According to r2SCAN+rVV10, the etch step H(g) → H (on the site's neighbour Ge), with the surface's Ge-Ge parted (the first reaction of H• near the Si-Ge back bond of (*Ge)(*GeF)(*Si)SiF) on Si₀.₅Ge₀.₅(100)-(2×1):F (one F per dimer atom) (near the site: one Ge that starts bonded to Si at 2.39, Ge at 2.44, Ge at 2.44 and Ge at 2.45 Å, 1.22 nm² cell) (remark: one random arrangement of the alloy) has an out-of-plane dipole change per cell with the reaction products still adsorbed (relative to the surface before reaction, positive outwards) of -0.03 e Å.
At the r2SCAN+rVV10 level, the reaction Si-H* + Ge(OEt)4 → Si-Ge(OEt)3* + EtOH (ligand exchange on a hydrogen-ended surface) on dimerized silicon (100)-(2×1) with one Si–H bond per dimer atom (A_cell = 1.18 nm²) (remark: crowded by its periodic images) shows an outward dipole change Δμ per cell (TS − initial surface) of 0.71 e Å, a Hirshfeld net atomic charge of the reacting silicon in the activated complex of -0.06 e, a Hirshfeld net atomic charge of the reacting hydrogen in the activated complex of 0.06 e, a Hirshfeld net atomic charge of the reacting germanium in the activated complex of 0.60 e and a Hirshfeld net atomic charge of the reacting oxygen in the activated complex of -0.12 e.
According to r2SCAN+rVV10, the etch step (*O)3SiCl + HF(g) + NH3(g) → (*O)2SiClF + *OH + NH3(g) (HF breaking the Si-O back bond, with NH3 as the proton's relay) on α-cristobalite SiO₂(101) with a surface chlorine density of 4.9 nm⁻² (A_cell = 1.63 nm²) has a dipole moment change Δμz per cell (z pointing out of the surface, after minus before the step, any volatile product removed) of 0.04 e Å.
According to r2SCAN+rVV10, the etch step (*Ge)(*GeH)2Ge(CH3) + H2O(g) → (*Ge)(*GeH)Ge(CH3)(OH) + *GeH2 (H2O breaking the Ge-Ge chain bond) on (110) surface of germanium with every outermost atom terminated by a single hydrogen atom (A_cell = 1.36 nm²) has an out-of-plane dipole change per cell with the reaction products still adsorbed (relative to the surface before reaction, positive outwards) of -0.16 e Å.